DFT results

Formula & Symmetry & Theory & Calculated VBM–CBM gap [eV] \\
\hline
GaN$_{4}$PZn$_{2}$ & I$\bar{4}$ & DD-r2SCANH with spin-orbit coupling & 4.44 \\
L10 IrMn & - & DFT (r2SCAN) & 0.00 \\
O$_{5}$PbSr$_{4}$ & I4 & HSEsol & 3.54 \\
Ga1 Na1 Te2 & I-42d & DD-r2SCANH with spin-orbit coupling & 2.59 \\